Computed values

- Cd$_2$S$_3$TeZn$_2$ in Cm, No. 8: HSE06 hybrid DFT E$_f$ -0.75 eV per atom
- LiNaSe$_6$Ta$_2$ in Amm2, No. 38: WC theoretical lowest direct bandgap 1.185 eV